Computed values

Q: What does B3LYP-D4/C-PCM with 12 explicit outer waters give for [MoO2(HPO4)(H2PO4)(OH)(H2O)]2- (solvent: water) (octahedral, singlet, ligand bound by 2 phosphoryl O, protonated at phosphoryl O ×3; ligand, in any protonation state: phosphate)?
A: The Mo–O(ligand phosphoryl) bond distance (mean) is 2.091 Å, the Mo–oxo bond length (avg.) is 1.703 Å, the average molybdenum–hydroxide bond distance is 1.966 Å, the d_avg(Mo–OH₂) is 2.400 Å, the number of hydrogen bonds donated to outer-sphere water molecules is 3 and the number of H-bonds accepted by the solute from the outer waters is 11.